DFT results

r2SCAN ΔSCF on r2SCAN+rVV10 geometries predicts that a surface Zn atom (bonded to 4 O; 1.3 Å below the adsorbate-free surface's top heavy atom; one of 3 alike) beside the adsorbed product of the step O-ZnEt* + O3 → O-Zn(CH2CH2-OOOH)* (earlier: ZnEt2 binds at O-H and loses Et as C2H6) on hydroxylated wurtzite ZnO(0001), with 5.6 bridging OH per nm² (coverage 0.92 per nm²) (remark: its lab check passed, but had no case like this; the slab has an unscreened polarization field; the product may have lower forms) has a Zn 2p3/2 XPS shift due to final-state effects, measured from the substrate's own peak of 0.10 eV.